Calculated properties

| Crystal | Theory | Remark | hop-over (roll-over) step-descent rate per path at 25 °C [s⁻¹] | hop-over (roll-over) step-descent rate per path at 100 °C [s⁻¹] | hop-over (roll-over) step-descent rate per path at 250 °C [s⁻¹] | hop-over (roll-over) step-descent rate per path at 400 °C [s⁻¹] |
|---|---|---|---|---|---|---|
| single Co adatom at a densely packed step edge of Ni(100) | transition-state theory on r2SCAN+rVV10 with RPBE's prefactor | this method missed its lab check on barriers | 1.5e-08 | 0.00020 | 9.3 | 3700 |
| individual Cr adatom at the Ir(111) B-step with triangular microfacets | transition-state theory on RPBE with r2SCAN+rVV10's prefactor | the same calculation in r2SCAN+rVV10 missed its lab check on barriers | 7.5e+06 | 9.4e+07 | 1.7e+09 | 8.3e+09 |
| single Bi adatom at a densely packed step edge of Nb(110) | transition-state theory on r2SCAN+rVV10 with PBEsol's prefactor | this method missed its lab check on barriers; the program warned about an electronic state; the slab's magnetism may be an artefact | 6.3e-05 | 0.12 | 680 | 81000 |
| single Sb adatom at a densely packed step edge of W(110) | transition-state theory on PBEsol with r2SCAN+rVV10's prefactor | the same calculation in r2SCAN+rVV10 missed its lab check on barriers | 0.022 | 14 | 21000 | 1.2e+06 |